Computed values

gold (space group Fm-3m, cubic) was studied in PBEsol, harmonic, where its lowest phonon frequency at cell-doubling q-points (PBEsol, negative if imaginary) equals 59 cm^-1, its PBEsol minimum phonon frequency ω_min (negative if imaginary, otherwise set to 0) equals 0 cm^-1, its PBEsol highest phonon frequency ω_max equals 153 cm^-1, its ⟨ωph⟩ from PBEsol equals 89 cm^-1, its ratio of upper to lower edge frequency of the lowest phonon band gap (PBEsol, 1 if no gap) equals 1 and its ZPE (PBEsol) equals 16.6 meV per atom.